Simulation summary

## CaHfMoH6 (F-43m)
hybrid DFT (HSE06) results
calculated Eg (direct): 1.94 eV

## NbVS4Br4 (C2)
r2SCAN+rVV10 results
calculated Eg: 1.20 eV